First-principles data

Within BLYP, a neutral Pd vacancy in V6CoPd (Pm-3) (32-atom cell) is found to have a density of states within about 0.4 eV of the Fermi level of 1.259 states/eV per atom.
Within DFT-PBEsol, a (010)-oriented surface of orthorhombic In₅Au₃Sb (#44) (13.9 Å thick film) (remark: doubtful) is found to have a density of states within about 0.2 eV of the Fermi level of 0.438 states/eV per atom.
Within DFT-PBEsol, cubic AlRuNbMg (#216) is found to have a computed band gap of 0.32 eV.
Within DFT-r2SCAN, a (100)-oriented surface of orthorhombic CrCoAs₂ (#31) (3.5 Å thick film) is found to have a surface energy of 0.89 J/m².
Within HSE06+D3, Sn2ZnO3 (Pmmn) is found to have a computed band gap of 1.55 eV.
Within v2-sregTM, a (100)-oriented surface of tetragonal RuZr₂Ge₂ (#127) (16.1 Å thick film) is found to have a work function of 4.02 eV.
A (10-11)-oriented surface of trigonal RhIr₂ (#164) (11.0 Å thick film) was studied in DFT-HSE06, where its work function equals 5.33 eV.
Within PET-OMat-S (machine-learned potential), tetragonal GaAuCa₂ (#123) is found to have a shear modulus (Hill average) of 25.30 GPa, a Young's modulus (Hill average) of 63.93 GPa, an elastic constant C11 of 72.87 GPa, an elastic constant C12 of 28.74 GPa, an elastic constant C13 of 34.35 GPa and an elastic constant C33 of 65.16 GPa.
Within PET-MAD-S 1.6 (machine-learned potential), Ga3Al2N3P2 (R3m) is found to have a lowest optical phonon at the zone centre (negative if imaginary) of 66.05 cm⁻¹.
BaSrMg2Si2 (P4mm) was studied in DFT-r2SCAN, where its lattice constant a equals 4.592 Å and its lattice constant c equals 7.718 Å.
Within r²SCAN+SOC, tetragonal RuBaAs (#129) is found to have a volume of 29.2 Å³ per atom.
Within DFT-r2SCAN, a (110)-oriented surface of monoclinic Nb₃Ti₇ (#12) (13.0 Å thick film) is found to have a work function of 3.86 eV.